Computed values

HSEsol run on TiCr2 (space group Fd-3m), +3% biaxial strain in the (001) plane finished: calculated band-gap energy = 0.00 eV
LDA run on rock-salt GaTe (space group Fm-3m), +2.25% biaxial strain in the (001) plane finished: DOS near E_F (about ±0.2 eV) = 0.419 states/eV per atom, mean carrier speed at the Fermi energy = 10.79 10⁵ m/s, strain energy = 8.117 meV/atom, mean biaxial stress (tension positive) = 2.333 GPa
PBEsol run on MgAl2HfO6 (space group R3) finished: ρ = 6.025 g/cm3, mean nearest-neighbour distance = 1.908 angstrom, lattice parameter a = 5.040 angstrom, cell parameter along the c axis = 13.26 angstrom, average Al-site bond length (6 nearest neighbors) = 1.930 angstrom
r2SCAN+SOC run on NbMo3 (space group Immm) finished: atomic volume = 16.2 Å³/atom
BEEF-vdW run on HRhS2 (space group Pmn21), +1% biaxial strain in the (010) plane (remark: without LO-TO splitting) finished: ω_max(Γ) = 2585 1/cm
PBEsol run on RuIn2 (space group Fddd), at a pressure of 3 GPa (remark: without LO-TO splitting) finished: ω_max(Γ) = 234 1/cm
HISS run on Y4As3S (space group Cmmm) finished: DOS near E_F (about ±0.4 eV) = 0.189 states/eV per atom, highest Γ-point phonon frequency of the simulation cell = 245.5 1/cm
PBEsol run on ScV3Ru4 (space group P4/mmm) finished: K_0 = 242 GPa